DFT results

Calculations on Pb_Ga (site 2 of 2) in ordered In0.4Ga0.6N (Imm2, orthorhombic) (on 1 of 9 sublattice sites) with r²SCAN yield a lattice parameter a of 3.347 angstrom, a lattice parameter b of 16.83 angstrom, a lattice constant c of 4.761 angstrom, a ⟨d⟩ from the doped site to its 4 NNs of 2.224 angstrom and a relative change in volume per atom of 3.780 %.
Calculations on AcScTeO6 (P312) with HSE yield a lattice parameter a of 5.361 angstrom, a lattice constant c of 5.304 angstrom, a density of 6.233 g/cc, a mean nearest-neighbour (NN) spacing of 2.011 angstrom and a minimum atomic pair distance r_min of 1.922 angstrom.
Calculations on As_Bi in BiNa2Rb (Pmmn, orthorhombic) (dopant: As, 25%) with HSE yield a lattice parameter a of 5.386 angstrom, a lattice parameter b of 7.207 angstrom, a lattice constant c of 7.607 angstrom, a ⟨d⟩ from the doped site to its 6 NNs of 3.040 angstrom and a relative change in volume per atom of -4.697 %.
Calculations on Sn2TiBa3O9 (P-3m1, trigonal) with r²SCAN yield a lattice parameter a of 5.783 angstrom and a lattice constant c of 7.084 angstrom.
With r²SCAN, we obtain for CrK2OF5 (Cmcm, orthorhombic) a lattice parameter a of 8.471 angstrom, a lattice parameter b of 7.780 angstrom and a lattice constant c of 8.190 angstrom.
Calculations on S_O (site 1 of 3) in CaSeO4 (Cmce, orthorhombic) (on 1 of 16 sublattice sites) with HSE yield a lattice parameter a of 7.167 angstrom, a lattice parameter b of 15.75 angstrom, a lattice constant c of 6.463 angstrom, an average distance from the dopant atom to the nearest neighboring atom of 2.057 angstrom and a relative change in volume per atom of 8.208 %.
With r²SCAN, we obtain for AlNi2Nb (P4/mmm, tetragonal) a lattice parameter a of 2.771 angstrom, a lattice constant c of 6.695 angstrom, a density of 7.668 g/cc, a mean nearest-neighbour (NN) spacing of 2.513 angstrom and a minimum atomic pair distance r_min of 2.444 angstrom.
Calculations on Sb_Pb (site 1 of 4) in Sn2Pb4Se5Te (P3m1, trigonal) (on 1 of 12 sublattice sites) with r²SCAN yield a lattice parameter a of 4.339 angstrom, a lattice constant c of 21.88 angstrom, a ⟨d⟩ from the doped site to its 6 NNs of 3.092 angstrom and a relative change in volume per atom of -0.347 %.